formula; space group; system; theory; remark; result
gas-phase TeH(NiPr2) fragmenting into Te(NiPr2) and atomic hydrogen; -; -; r²SCAN-D4//ωB97X-D3(BJ); not checked against measurements; BDE(0 K) 2.31 eV
low quartz (SiO2); -; pair made of the Na interstitial and a Ge substitutional on Si, spin-1/2 center with charge 0 and roughly C1 symmetry; PBEsol on HSE06 geometries; this charge is never the stable one; "total spin population on the Ge atoms 0.47 electrons; total spin population on the Na atoms 0.00 electrons; total spin population on the O atoms 0.51 electrons; total spin population on the Si atoms 0.02 electrons"
amorphous 2:3:1 indium-gallium-zinc oxide; -; "Zn atom (bonded to 4 O; 3.20 Å from the defect) at an O vacancy with one H 2.5 Å away (charge -1; as H on metal; the missing O was bonded to 2 Ga and 1 Zn; the metals nearest to the vacant site are Ga at 1.4 Å, Zn at 1.6 Å, Ga at 2.9 Å, Ga at 3.4 Å and Zn at 3.4 Å)"; HSE06 on r²SCAN geometries; "such values missed their lab check; a learned potential made the glass; metals trap two of the electrons, and in HSE06 such forms are almost never as stable as charge +1"; C_Q(⁶⁷Zn) -36.7 MHz
ordered Hf0.5Zr0.5O2; No. 7; pair made of a Ti substitutional on Hf and a Mg substitutional on Hf, polar orthorhombic phase, Hf and Zr in alternate (001) planes, charge 0, atom: O with 1 O at 1.50 Å, 1 Mg at 2.03 Å and 2 Zr at 2.34 to 2.36 Å, 2.0 Å from the defect; HSE06 ΔSCF on r²SCAN geometries; such values missed their lab check; "oxygen 1s core-electron binding energy minus its value at the same site in the defect-free lattice 2.24 eV; O 1s core-level binding energy shift relative to the average over O sites in the perfect crystal 2.47 eV"
hydroxylated anatase TiO2(001), with 4.7 terminal OH per nm²; -; "N atom (in C7H18NSi, which has no bond to the surface; bonded to H, 2 C and Si; donating an H bond to O) of reacted trimethyl(pyrrolidino)silane (turned into C7H18NSi (with H from the slab, with no bond to the surface)), coverage 0.78 per nm²"; r²SCAN ΔSCF on r²SCAN+rVV10 geometries; "its lab check passed, but had no case like this; the real surface's full reconstruction is left out; other products may be lower"; binding energy E_b of the nitrogen 1s level with respect to the vacuum level of the surface without adsorbates (calibrated to one measured line) 406.32 eV
otherwise H-covered Si(110); -; band of the bend of SiH bonded to Ge and two Si (2 modes per cell) beside the reacting site before the step SiH3CH3(g) → SiH2CH3* + H* (at two bonded surface atoms (bare Ge and bare Ge)), 1.3 nm² cell; DFT-PBEsol; not checked against measurements; infrared intensity I_⊥ (per cell, field perpendicular to the surface plane) 0.9 km/mol
alpha-Al2O3; -; Sc substitutional on Al, charge state -1, 1 unpaired electron, free-carrier scattering neglected, defect concentration 1×10²⁰ cm⁻³, directionally averaged; PBEsol (partly with r²SCAN force constants) + T-matrix and Boltzmann transport; "the same calculation in r2SCAN missed its lab check on dopants that give free carriers; the defect's scattering is probably a little low; leaves out scattering by the defect's spin or reorientation; sensitive to a small gap between the defect's levels"; "lattice thermal conductivity κ_L at 200 K 54.8 W/m-K; lattice thermal conductivity κ_L at 400 K 22.4 W/m-K; lattice thermal conductivity κ_L at 600 K 14.8 W/m-K"
NH2/NH-terminated β-Si3N4(0001) with 6.0 NH2 nm⁻² and 6.0 NH nm⁻²; -; "O atom (in C5CrO5; bonded to C; 2.4 Å above the adsorbate-free surface's top heavy atom; one of 4 alike) of the adsorbed product of the step Cr(CO)6 → Cr(CO)5* + CO, surface coverage 0.67 nm⁻²"; r²SCAN on r²SCAN+rVV10 geometries; "the product may have lower forms; less sure, as electrons probably drifted into a level that the hole pulls down"; "final-state partial charge on O from Bader analysis, including the charge of the core hole -0.70 e; adsorbate's uptake of Bader electrons in response to core ionisation (overstates the charge transfer) 0.14"
Pd; No. 225; Ir_Pd at the 1/2⟨110⟩ edge dislocation, Burgers vector b = 1/2⟨110⟩, ξ = ⟨112⟩, glide on (111), linear defect density of 1 per 9.5 Å; DFT-PBEsol; -; "bulk value of the shortest Ir bond length 2.72 Å; Löwdin partial charge of Ir in bulk material 0.18 e"
rhombohedral Bi2Se3; No. 166; Y substitutional on Bi, under the most favourable growth conditions for the dopant, Δμ_Y = -4.39 eV and Δμ_Bi = 0 eV relative to the elemental phases; r²SCAN+rVV10 with HSE06 band edges; not checked against measurements; "formation energy at the VBM for charge state +2 0.99 eV; formation energy at the VBM for charge state 0 0.17 eV; defect formation energy E^f for a mid-gap Fermi level 0.17 eV"
amorphous 5:1:6 indium-gallium-zinc oxide; -; H on metal at an O vacancy holding one H (charge +1); HSE06 on r²SCAN geometries; "such values missed their lab check, which had only other elements; a learned potential made the glass; some sites include a lasting rearrangement of the glass"; "arithmetic mean of the ²H C_Q magnitudes at 21 sites 0.057 MHz; ²H nuclear quadrupole coupling constant C_Q (absolute value, minimum over 21 sites) 0.033 MHz; magnitude of the ²H NQCC C_Q, highest of 21 sites 0.082 MHz; variability (1 SD) in the magnitude of the ²H QCC (C_Q) across 21 sites 0.014 MHz; site-averaged ²H quadrupolar coupling magnitude abs(C_Q) over 3 sites bonded to 2 In 0.055 MHz; average absolute quadrupolar coupling constant C_Q of H-2, 3 sites bonded to 2 In and 1 Zn 0.046 MHz"
RuAl; No. 221; randomly distributed Ti_Al substitutional defects, concentration 12% on the aluminum sublattice, 6.1 per 100 sites overall; DFT-PBEsol; -; electronic density of states at the Fermi energy, N(E_F) 0.78 states/(eV atom)